Compound & Space group & Case & Theory & Remark & Result \\
\hline
Ga$_{5}$Al$_{3}$Te$_{3}$Se$_{5}$ & P3m1 & Bi atom occupying a Se lattice site (site 5 of 5), site fraction 1/15 & r2SCAN+D3(BJ) & - & lattice constant a 3.907 Å; unit-cell edge length c 32.71 Å; mean distance between the dopant and its 3 nearest neighbours 2.678 Å; volume change per atom 0.386 % \\
TiPd$_{4}$ & I4/m & - & r2SCAN & - & lattice constant a 6.226 Å; unit-cell edge length c 3.846 Å; density 10.55 g/cc; average nearest-neighbor distance 2.737 Å; separation of the closest pair of atoms 2.737 Å \\
Al$_{2}$B$_{5}$N$_{7}$ & C2 & Sn atom occupying an Al lattice site, site fraction 1/6 & r2SCAN & - & lattice constant a 8.705 Å; unit-cell parameter b 3.878 Å; unit-cell edge length c 6.068 Å; mean distance between the dopant and its 4 nearest neighbours 1.967 Å; volume change per atom 2.566 % \\
A15 Ta$_{3}$Au & - & Pt atom occupying an Au lattice site, site fraction 1/8 & r2SCAN & - & lattice constant a 5.205 Å; mean distance between the dopant and its 12 nearest neighbours 2.890 Å; volume change per atom -0.342 % \\
InBP$_{2}$ & R3m & - & r2SCAN & - & lattice constant a 3.674 Å; unit-cell edge length c 37.52 Å; density 4.261 g/cc; average nearest-neighbor distance 2.162 Å; separation of the closest pair of atoms 1.944 Å \\
RhGaSb & F-43m & Si atom occupying a Sb lattice site, site fraction 1/8 & r2SCAN & - & lattice constant a 6.088 Å; mean distance between the dopant and its 4 nearest neighbours 2.477 Å; volume change per atom -1.835 % \\
chalcopyrite-type ZnSiP$_{2}$ & - & Mo atom occupying a Zn lattice site, site fraction 1/8 & r2SCAN & - & lattice constant a 5.375 Å; unit-cell edge length c 10.52 Å; mean distance between the dopant and its 4 nearest neighbours 2.340 Å; volume change per atom 0.392 % \\
Hf$_{2}$ZrTiN$_{4}$ & R-3m & W atom occupying a Hf lattice site, site fraction 1/8 & r2SCAN & - & lattice constant a 3.161 Å; unit-cell edge length c 30.86 Å; mean distance between the dopant and its 6 nearest neighbours 2.241 Å; volume change per atom -0.882 % \\
BaO & - & thin (10-10)-oriented layer, ≈8-Å-thick layer & PBEsol & - & lattice constant a 4.491 Å; unit-cell parameter b 5.523 Å; average nearest-neighbor distance 2.516 Å; vertical distance between the top and bottom atoms 5.290 Å \\
Fe$_{5}$Co$_{3}$Pd$_{2}$ & P4/mmm & - & PBEsol & - & lattice constant a 2.731 Å; unit-cell edge length c 15.96 Å; density 9.330 g/cc; average nearest-neighbor distance 2.482 Å; separation of the closest pair of atoms 2.396 Å \\
WB & C2/c & S substituting for B, 1 in 14 & r2SCAN & - & lattice constant a 3.169 Å; unit-cell parameter b 8.348 Å; unit-cell edge length c 3.219 Å; mean distance between the dopant and its 2 nearest neighbours 2.295 Å; volume change per atom 2.918 % \\
NbCo$_{4}$Al & F-43m & - & PBEsol & - & lattice constant a 6.556 Å \\
CuAl$_{2}$O$_{4}$ & Fd-3m & B atom occupying an Al lattice site, site fraction 1/16 & r2SCAN & - & lattice constant a 8.057 Å; volume change per atom -0.561 % \\
Sc3Hf2ZrN6 & C2/m & - & r2SCAN & - & lattice constant a 5.537 Å; unit-cell parameter b 9.589 Å; unit-cell edge length c 5.538 Å \\
Co2Pt2Ni3 & C2/m & - & r2SCAN & - & lattice constant a 8.091 Å; unit-cell parameter b 3.655 Å; unit-cell edge length c 5.832 Å \\
Ba₂MnWO₆ (barium manganese tungstate) & I4/mmm & - & PBEsol & not the ground state & lattice constant a 5.758 Å; unit-cell edge length c 8.144 Å \\
PbSn$_{3}$Se$_{4}$ & Cmmm & - & r2SCAN & - & lattice constant a 8.569 Å; unit-cell parameter b 12.11 Å; unit-cell edge length c 4.283 Å \\
Ti5Hf2C2N5 & P-1 & O substituting for N (next to 6 Ti), 1 in 10 & r2SCAN & - & lattice constant a 3.098 Å; unit-cell parameter b 6.896 Å; unit-cell edge length c 7.536 Å; mean distance between the dopant and its 6 nearest neighbours 2.228 Å; volume change per atom 0.143 % \\
V$_{4}$AuCuC$_{2}$ & P-6m2 & - & r2SCAN & - & lattice constant a 2.902 Å; unit-cell edge length c 13.00 Å \\
YSc$_{6}$InSiN$_{7}$ & P-1 & pair arrangement: intermediate & r2SCAN & - & lattice constant a 5.713 Å; unit-cell parameter b 8.811 Å; unit-cell edge length c 8.943 Å; minimum distance between the two silicon atoms 4.743 Å \\
A15 Cr$_{3}$Ge & - & Ga atom occupying a Ge lattice site, 25% Ga doping & r2SCAN & - & lattice constant a 4.548 Å; mean distance between the dopant and its 12 nearest neighbours 2.545 Å; volume change per atom 0.109 % \\
K$_{2}$SrThSe$_{4}$ & P2/m & As atom occupying a Se lattice site (next to 3 K, 2 Sr and 1 Th), site fraction 1/16 & r2SCAN & - & lattice constant a 7.700 Å; unit-cell parameter b 4.402 Å; unit-cell edge length c 8.045 Å; mean distance between the dopant and its 6 nearest neighbours 3.233 Å; volume change per atom 0.518 % \\
cubic BaSi$_{2}$ & - & Sr atom occupying a Ba lattice site, site fraction 1/8 & r2SCAN & - & lattice constant a 6.713 Å; mean distance between the dopant and its 8 nearest neighbours 3.349 Å; volume change per atom -1.040 % \\
HfWSi & Pnma & Ga atom occupying a W lattice site, site fraction 1/8 & r2SCAN & - & lattice constant a 6.839 Å; unit-cell parameter b 3.556 Å; unit-cell edge length c 8.117 Å; mean distance between the dopant and its 6 nearest neighbours 2.647 Å; volume change per atom 0.066 % \\
Bi$_{2}$Sb$_{4}$STe$_{8}$ & P1 & - & r2SCAN+D3(BJ) & - & lattice constant a 4.267 Å; unit-cell parameter b 10.63 Å; unit-cell edge length c 11.31 Å \\
full-Heusler Co$_{2}$MnGa & - & Ir atom occupying a Ga lattice site, site fraction 1/8 & r2SCAN & - & lattice constant a 5.716 Å; mean distance between the dopant and its 8 nearest neighbours 2.461 Å; volume change per atom 2.041 % \\
ScGe$_{2}$TaO$_{8}$ & I-4 & Nb atom occupying a Ta lattice site, site fraction 1/4 & HSE06 & - & lattice constant a 4.787 Å; unit-cell edge length c 10.41 Å; mean distance between the dopant and its 8 nearest neighbours 2.110 Å; volume change per atom 0.002 % \\
1T-NbS2 & P-3m1 & N substituting for S, 1 in 18 & r2SCAN+D3(BJ) & - & lattice constant a 3.369 Å; unit-cell edge length c 5.883 Å; mean distance between the dopant and its 3 nearest neighbours 2.000 Å; volume change per atom 0.071 % \\
MgPdCuO4 & Imma & - & r2SCAN & - & lattice constant a 5.754 Å; unit-cell parameter b 5.963 Å; unit-cell edge length c 9.009 Å \\
Sc3InN2 & P63/mmc & - & r2SCAN & - & lattice constant a 3.236 Å; unit-cell edge length c 20.04 Å \\
Ti$_{4}$AgC$_{3}$ & P6$_{3}$/mmc & B atom occupying a C lattice site (site 2 of 2), 5.56% B doping & r2SCAN & - & lattice constant a 3.076 Å; unit-cell edge length c 23.94 Å; mean distance between the dopant and its 6 nearest neighbours 2.196 Å; volume change per atom 0.509 % \\
NbRhP & Pnma & - & r2SCAN & - & lattice constant a 6.349 Å; unit-cell parameter b 3.746 Å; unit-cell edge length c 7.155 Å \\